Calculated properties

- Cr3 Mn1 Nb2 [R3̄m, rhombohedral]: DFT (r2SCAN) DOS at the Fermi level 0.70 per eV per atom
- Al1 Sc2 Si2 [C2/m, monoclinic]: DFT (r2SCAN) DOS at the Fermi level 0.33 per eV per atom
- Ca3 La3 Ni4 [Amm2, orthorhombic]: DFT (r2SCAN) DOS at the Fermi level 0.74 per eV per atom
- ordered IrGe₀.₅Si₀.₅ [Pmn2₁, orthorhombic]: DFT (r2SCAN) DOS at the Fermi level 0.50 per eV per atom